Simulation summary

We ran r2SCAN and r2SCAN+rVV10 on SrIn2P2 (P63/mmc, #194) and found that its static dielectric constant ε0 is 15.7. We ran r2SCAN on Rb2WO4 (C2/m, #12) and found that its static dielectric constant ε0 is 6.2. When Bi4Ti3O12 (Pc) is calculated with r2SCAN, the static dielectric constant ε0 is 83.9. As measured, Bi4Ti3O12 (phase not stated) has a static permittivity of 112 (298 K, at 1 kHz). We ran r2SCAN+U and HSE06 on ordered spinel Li2NiGe3O8 and found that its static dielectric constant ε0 is 8.4.